Simulation summary

At the DFT-LDA level, ZnIn₃Al₆ in P1, no. 1 (remark: doubtful: it includes the strain energy of another functional's geometry) shows an excess enthalpy over a mechanical mixture of C2/m Zn₂Al₃ and C2/m In₂Al₃ of 8.255 meV per atom.